DFT results

When a Ga atom (bonded to 4 O; 3.90 Å from the defect) at interstitial H (charge +1; as a hydroxyl; nearest metals Zn at 2.5 Å, Zn at 2.6 Å, In at 2.7 Å, In at 3.0 Å and Zn at 3.3 Å) in amorphous indium gallium zinc oxide with an atomic ratio of In:Ga:Zn = 5:1:6 is calculated with HSE06 on r2SCAN geometries (remark: such values missed their lab check; a learned potential made the glass; the sign means little, as η is near 1), the quadrupole coupling C_Q of ⁷¹Ga is 19.4 MHz.
When the cleavage of adsorbed Zn(C₂H₅)(hfac) into surface-bound Zn(C₂H₅) and hexafluoroacetylacetonate fragments on Ru(0001) (hfac: hexafluoroacetylacetonate) is calculated with optB88-vdW//rev-vdW-DF2 (remark: the same calculation in rev-vdW-DF2 missed its lab check; the saddle has no imaginary mode on a rigid slab), the activation barrier from the adsorbed reactant is 0.11 eV and the energy of the transition state relative to the gas-phase reactant is -2.88 eV.